Computed values

| Crystal | Symmetry | System | Method | Remark | Vacuum work function [eV] |
|---|---|---|---|---|---|
| CoAlGe (100) | P4/nmm, tetragonal | 9.7 Å thick film | DFT (PBEsol) | doubtful: the differences between the cells may be largely numerical noise or rounding | 4.80 |
| Zr2N | I41/amd | (001) surface, 9.5 Å film | r2SCAN meta-GGA | - | 3.25 |
| thorium monocarbide | - | (001) thin film, thickness ≈ 8 Å | DFT (PBEsol) | - | 2.85 |
| Sc$_6$Te$_2$Se (010) | C2/m, monoclinic | 5.7 Å thick film | r2SCAN meta-GGA | - | 3.22 |
| MgY$_4$In$_3$ | - | (100) thin film, ~10 Å slab cut parallel to {110} of the cubic parent structure, with Ga occupying the outermost In sites | r2SCAN meta-GGA | - | 3.58 |
| Y4PdZn2Al | - | (10-10) film, about 7 Å thick ({211} on the underlying cubic axes), with Sn for the outermost Al | SG4 | - | 3.16 |
| Fe$_7$Ni$_3$ (100) | C2/m, monoclinic | 6.3 Å thick film | HSE06 hybrid DFT | - | 4.27 |
| SrPdAuAs$_2$ | - | (100) thin film, ≈9-Å-thick layer with the outermost Au substituted by Ag, indices in the ordered crystal's lattice basis | DFT (PBEsol) | - | 4.06 |
| Y2Pt6Al | C2/m | (001) surface, 6.0 Å film | optB88-vdW | - | 5.02 |
| ZrIn$_2$Al (100) | I4/mmm, tetragonal | 8.2 Å thick film | r²SCAN+D3(BJ) | - | 4.23 |
| Pt3Ni | - | (100) film, about 8 Å thick, with W for the outermost Ni | HSE06 hybrid DFT | doubtful: a missing or small moment may come from starting with too little spin, or none | 5.44 |
| Au6Ag5Ge | Immm | (001) surface, 6.1 Å film | SG4 | - | 4.61 |
| RbKPt2O4 | Amm2 | (010) surface, 4.7 Å film | DFT (PBEsol) | doubtful | 3.17 |
| Ga6Sn | P4/nbm | (101) surface, 4.7 Å film | HSE06 hybrid DFT | - | 4.25 |
| Ta5Ru6Pt | Immm | (001) surface, 19.0 Å film | optPBE-vdW | - | 4.81 |
| CoFe (110) | Pm$\bar{3}$m, cubic | 9.9 Å thick film | TM | - | 5.00 |